First-principles data

La4Zn4SiGe3 in C2 was studied in SG4, where its density of states within about 0.4 eV of the Fermi level equals 0.551 states/eV per atom.
UIrSi₂ in Immm, orthorhombic was studied in DFT (LDA), where its density of states within about 0.4 eV of the Fermi level equals 1.622 states/eV per atom, its spin polarisation near the Fermi level equals 56.22 % and its largest spin moment on one atom equals 1.447 μB.